DFT results

CdSeO4 in Cmcm; HSE; computed band gap 4.0 eV
Cs2LiScBr6 in R-3m; HSE; computed band gap 4.5 eV